Calculated properties

trigonal In₂Ga₃Al₃As₈ (P3m1, #156) | DFT-PBEsol | ΔH_f -0.30 eV atom⁻¹
rhombohedral Hg₂Zn₃S₃Te₂ (R3m, #160) | MACE-MPA-0 (machine-learned potential) | ΔH_f -0.40 eV atom⁻¹
orthorhombic ordered W₀.₅Mo₀.₅O₃ (Cmmm, #65) | DFT-r2SCAN | ΔH_f -2.14 eV atom⁻¹
tetragonal HfNbCoSi₂ (I-4m2, #119) | DFT-PBEsol | ΔH_f -0.24 eV atom⁻¹
orthorhombic Li₂TaO₃ (Immm, #71) | RPA@r2SCAN | ΔH_f -2.55 eV atom⁻¹
tetragonal Nb₈Ag (I4/mmm, #139) | DFT-HSE06 | ΔH_f 0.08 eV atom⁻¹
hexagonal LaV₂ (P6/mmm, #191) | DFT-PBEsol (remark: not the ground state; doubtful) | ΔH_f 0.75 eV atom⁻¹
rhombohedral Lu₃IrO₆ (R-3, #148) | LAK (remark: doubtful: it includes the strain energy of another functional's geometry) | ΔH_f -3.11 eV atom⁻¹
tetragonal La₃RhSe₂ (I4/mmm, #139) | TM | ΔH_f -1.51 eV atom⁻¹
monoclinic Au₆In₂Ge (C2/m, #12) | SevenNet-l3i5 (machine-learned potential) | ΔH_f -0.08 eV atom⁻¹
cubic WGaCl₆ (F-43m, #216) | DFT-HSE06 (remark: doubtful: it includes the strain energy of another functional's geometry) | ΔH_f -0.78 eV atom⁻¹
trigonal SrAu₂S₂ (P-3m1, #164) | DFT (LDA) (remark: doubtful: it includes the strain energy of another functional's geometry) | ΔH_f -0.76 eV atom⁻¹
tetragonal Al₂CoCu₂ (I4/mmm, #139) | DFT-PBEsol | ΔH_f -0.37 eV atom⁻¹
trigonal HfSn₄Se₁₀ (P-3m1, #164) | rev-vdW-DF2 | ΔH_f -0.54 eV atom⁻¹
Sr3Al2Sn4 (C2/m) | DFT-r2SCAN | ΔH_f -0.56 eV atom⁻¹
trigonal RuCoCu₂Al₆ (P3m1, #156) | DFT-HSE06 | ΔH_f -0.40 eV atom⁻¹